Calculated properties

| Compound | Case | Functional | Remark | 8 eV total electron ionisation (EI) cross-section [Å²] | 10 eV total electron ionisation (EI) cross-section [Å²] | 12 eV total electron ionisation (EI) cross-section [Å²] | 15 eV total electron ionisation (EI) cross-section [Å²] | 20 eV total electron ionisation (EI) cross-section [Å²] | 30 eV total electron ionisation (EI) cross-section [Å²] |
|---|---|---|---|---|---|---|---|---|---|
| gaseous Co(allyl) | name: (allyl)cobalt | binary-encounter-Bethe (BEB) theory on Hartree-Fock orbitals with an ωB97M-V threshold | not checked against measurements; its ionization threshold is unsure; Hartree-Fock's electronic state may differ from DFT's | 0.245 | 0.821 | 1.42 | 2.62 | 4.79 | 7.91 |
| gaseous Ga(vinyl)2 | name: divinylgallium | binary-encounter-Bethe (BEB) theory on Hartree-Fock orbitals with an ωB97M-V threshold | not checked against measurements | 0.151 | 0.507 | 1.41 | 2.98 | 5.69 | 9.52 |
| gaseous B(NH2)2 | name: diamidoboron | binary-encounter-Bethe (BEB) theory on Hartree-Fock orbitals with an ωB97M-V threshold | not checked against measurements | 0.0544 | 0.345 | 0.752 | 1.51 | 2.79 | 4.91 |
| gaseous ZnMe(Me-amd) | name: (N,N'-dimethylacetamidinato)(methyl)zinc | binary-encounter-Bethe (BEB) theory on Hartree-Fock orbitals with an ωB97M-V threshold | not checked against measurements | 0.0954 | 0.538 | 1.22 | 2.84 | 6.80 | 12.9 |
| gaseous Ba(OH) | name: hydroxobarium | binary-encounter-Bethe (BEB) theory on Hartree-Fock orbitals with an ωB97M-V threshold | not checked against measurements; too low, as an outer core shell is left out | 4.55 | 5.74 | 6.51 | 7.38 | 8.20 | 8.62 |
| gaseous GeMe(OMe)2 | name: dimethoxo(methyl)germanium | binary-encounter-Bethe (BEB) theory on Hartree-Fock orbitals with an ωB97M-V threshold | not checked against measurements | 0.0167 | 0.270 | 0.538 | 1.59 | 4.45 | 9.13 |
| gaseous MgH(tBu) | name: (tert-butyl)hydridomagnesium | binary-encounter-Bethe (BEB) theory on Hartree-Fock orbitals with an ωB97M-V threshold | not checked against measurements | 0.0149 | 0.537 | 1.21 | 2.92 | 6.35 | 10.9 |
| gaseous SiI(OMe)2 | name: iododimethoxosilicon | binary-encounter-Bethe (BEB) theory on Hartree-Fock orbitals with an ωB97M-V threshold | not checked against measurements | 0.0389 | 0.347 | 1.26 | 3.12 | 6.44 | 11.4 |
| gaseous RuBr(CO)4 | name: bromotetracarbonylruthenium | binary-encounter-Bethe (BEB) theory on Hartree-Fock orbitals with an ωB97M-V threshold | not checked against measurements; Hartree-Fock's electronic state may differ from DFT's | 0.0168 | 0.233 | 1.08 | 2.83 | 5.66 | 11.2 |
| gaseous SiMe2Et | name: ethyldimethylsilicon | binary-encounter-Bethe (BEB) theory on Hartree-Fock orbitals with an ωB97M-V threshold | not checked against measurements | 0.213 | 0.641 | 1.11 | 2.35 | 5.84 | 10.7 |
| gaseous RuMe | name: methylruthenium | binary-encounter-Bethe (BEB) theory on Hartree-Fock orbitals with an ωB97M-V threshold | not checked against measurements; Hartree-Fock's electronic state may differ from DFT's | 0.0731 | 0.503 | 1.23 | 2.63 | 4.82 | 7.45 |
| gaseous W(CO)3(N2) | name: tricarbonyl(dinitrogen)tungsten | binary-encounter-Bethe (BEB) theory on Hartree-Fock orbitals with an ωB97M-V threshold | not checked against measurements; its ionization threshold is unsure; Hartree-Fock's electronic state may differ from DFT's | 0.0492 | 1.05 | 2.12 | 3.43 | 5.94 | 10.8 |